[r²SCAN] rhombohedral Fe7Pt6 (10-11) surface (space group R-3m), 4.1 Å thin film (remark: doubtful: it includes the strain energy of another functional's geometry): surface energy = 1.95 J/m2